Calculated properties

When HCl* dissociation into Cl* and H* on F-precovered, Si-terminated tetragonal WSi2(112) (12.1 F/nm²) (surface cell area 1.24 nm²) is calculated with optB88-vdW//rev-vdW-DF2 (remark: not checked against measurements; the surface itself rearranges; the layer rearranges into a higher form than its reference, and a lower one may exist; the layer has a lower arrangement that the search missed; the search may have missed a lower arrangement of the layer; may include a further rebuilding of the surface), the ΔE of reaction with adsorbates at infinite separation is -1.02 eV. When the elementary step CHCHCCHCH* + O* → CHCHCCHC* + OH* on Ir(100) is calculated with optB88-vdW//rev-vdW-DF2 (remark: not checked against measurements), the ΔE of reaction with adsorbates at infinite separation is 0.44 eV. When the conversion of adsorbed CH3CH2I to adsorbed CH3CHI plus adsorbed hydrogen on Ru(0001) covered beforehand by 2.9 TMM per nm² (1.02 nm² cell, tmm: trimethylenemethane) is calculated with optB88-vdW//rev-vdW-DF2 (remark: not checked against measurements), the ΔE of reaction with adsorbates at infinite separation is 0.65 eV. We ran HSE06-D3(BJ)//r2SCAN+rVV10 with a ωB97M-V cluster correction on the etch step (*Ge)2GeI2 + I2(g) → (*Ge)GeI3 + *GeI (I2 breaking the Ge-Ge back bond; once the site has reacted with 1 HI) on Ge(111) with a full layer of H, one on each top Ge atom (1.25 nm² surface cell) (remark: not checked against measurements; a ligand bridges two atoms, which the equation doesn't show; other bonds change too) and found that its energy change from the separated reactants to the product is 0.61 eV.